DFT results

| compound | case | functional | remark | ΔΦBn at the top interface vs. the unmodified interface [eV] |
|---|---|---|---|---|
| Pt(111)/w-Al₀.₆₇Sc₀.₃₃N(0001)/Pt(111) capacitor in short circuit | 8 cation planes thick, ordered alloy with zigzag chains of the rarer cation, fcc Pt strained to fit the film, abrupt single-domain model, with Al in place of the metal of the electrode's first plane at its top interface, polarized away from the top interface | PBEsol on r2SCAN+rVV10 geometries | not checked against measurements; an electrode reconstructed | 0.25 |
| a shorted capacitor of polar (Pca21) Hf0.5Zr0.5O2 (001) between W(110) electrodes | 8 cation planes thick, ordered alloy, bcc W strained to fit the film, abrupt single-domain model, polarization counted from cubic fluorite, with Ta in place of the metal of the electrode's first plane at its top interface, polarized toward the top interface | PBEsol on r2SCAN+rVV10 geometries | not checked against measurements | -0.55 |
| a shorted capacitor of wurtzite Al0.67Sc0.33N (0001) between Ti-ended TiN(111) electrodes | 8 cation planes thick, ordered alloy with zigzag chains of the rarer cation, rock-salt TiN strained to fit the film, single domain, with Al in place of the metal of the electrode's first plane at its top interface, polarized toward the top interface | TASK on r2SCAN+rVV10 geometries | not checked against measurements; the electrode is strained by up to 5.6% | -0.02 |